First-principles data

DFT-PBEsol predicts that SrHfS$_{3}$ (strontium hafnium sulfide) in P4mm, #99 has a theoretical energy gap of 0.57 eV.

DFT-PBE predicts that MnNBr in P-6m2 (remark: not the ground state) has a magnetic moment of 1.33 μB per atom.

DFT-PBEsol predicts that NaLaZr2O6 in Imm2 has a theoretical energy gap of 3.78 eV.

PET-OMat-S (machine-learned potential) gives CoNiC4 in R-3m a lowest ω$_{opt}$(Γ) (< 0 if imaginary) of -74.08 cm^-1.

hybrid DFT (HSE06) predicts that Sc3BiO6 in R3 has a theoretical smallest direct gap of 4.181 eV.

PET-MAD-S 1.6 (machine-learned potential) predicts that ordered Cs$_{0.5}$Rb$_{0.5}$I$_{4}$ in Pc, #7 (under biaxial strain of +2% in the (001) plane) has a volume of 48.3 Å3/atom.

DFT-PBEsol predicts that Bi2O2Se in I4/mmm (-1.6% biaxial strain in the (001) plane) has a theoretical energy gap of 0.64 eV.

DFT-PBE gives Zn2HfSnO6 in R3 ((11-20) in-plane biaxial strain of +1.6%) an E$_{strained}$ − E$_{unstrained}$ of 4.901 meV/atom and a mean biaxial stress (tension positive) of 4.045 GPa.

DFT-PBE gives AlScInN3 in Imm2 a directionally averaged hole effective mass (harmonic mean) of 0.521 m₀.

WC predicts that ZnRhY$_{2}$ in P4/mmm, #123 (ε$_{biax}$ = +3% in the (001) plane, all other strains zero) has a DOS within ~0.2 eV of E$_{F}$ of 0.727 states/eV per atom, an E$_{strained}$ − E$_{unstrained}$ of 22.29 meV/atom and a mean biaxial stress (tension positive) of 5.332 GPa.

MACE-MPA-0 (machine-learned potential) gives W$_{2}$HfCN$_{2}$ in P$\bar{3}$m1, #164 a lowest ω$_{opt}$(Γ) (< 0 if imaginary) of 54.87 cm^-1.

DFT-PBE predicts that GaAl2N3 in Cm (-0.5% biaxial strain in the (001) plane) has a directionally averaged hole effective mass (harmonic mean) of 0.656 m₀, an E$_{strained}$ − E$_{unstrained}$ of 0.680 meV/atom and a mean biaxial stress (tension positive) of -1.878 GPa.

PBE+D3(BJ) predicts that InAuBa$_{2}$Cl$_{8}$ in P4mm, #99 (under 2 GPa pressure) has a volume strain ε$_{V}$ of -11.33 %.

DFT-PBE gives Sn$_{2}$NiCo$_{2}$S$_{2}$ in C2/m, #12 (-1% axial strain in the [001] direction) a volume of 16.1 Å3/atom.

DFT (r2SCAN) gives PtNi3Al4 in Pm a DOS within ~0.2 eV of E$_{F}$ of 0.328 states/eV per atom.

BLYP predicts that ScLa$_{3}$ in Imm2, #44 (-1.2% axial strain in the [010] direction) has an average Fermi velocity of 1.916 10⁵ m/s, an E$_{strained}$ − E$_{unstrained}$ of 0.923 meV/atom and a uniaxial stress (tension positive) of -0.605 GPa.

DFT (LDA) gives ordered Cd$_{0.5}$Zn$_{0.5}$O in P$\bar{4}$m2, #115 (ε$_{biax}$ = +2.4% in the (001) plane, all other strains zero) a lowest ω$_{opt}$(Γ) (< 0 if imaginary) of 102.5 cm^-1.

Stillinger-Weber (force field) predicts that ordered ZnS$_{0.1}$Se$_{0.8}$Te$_{0.1}$ in Cm, #8 (under biaxial strain of -3% in the (001) plane) has an E$_{strained}$ − E$_{unstrained}$ of 16.58 meV/atom and a mean biaxial stress (tension positive) of -3.984 GPa.

PET-MAD-S 1.6 (machine-learned potential) gives MgCuF3 in P2/m a volume of 12.3 Å3/atom.

DFT-PBE predicts that CeGd$_{3}$O$_{4}$ in Amm2, #38 has a formation energy from the elements of -2.67 eV per atom.

rVV10 gives TiZnTe4 in P2/m a formation energy from the elements of -0.31 eV per atom.

r2SCAN+rVV10 gives MoTaSSe$_{3}$ in P3m1, #156 (remark: doubtful: it includes the strain energy of another functional's geometry) a formation energy from the elements of -0.87 eV per atom.

MACE-MPA-0 (machine-learned potential) gives VTaBe$_{2}$B$_{2}$ in P$\bar{6}$m2, #187 a stiffness matrix element C44 of 284.4 GPa, a Poisson's ratio ν$_{H}$ in the Hill approximation of 0.188, a longitudinal sound speed in the polycrystalline material of 8.947 km s⁻¹, a transverse wave speed c$_{T}$ in a polycrystalline solid of 5.548 km s⁻¹ and a Debye temperature from elastic constants of 868.5 K.

rev-vdW-DF2 predicts that B12GeC2 in Cm (remark: doubtful) has a directionally averaged hole effective mass (harmonic mean) of 0.710 m₀.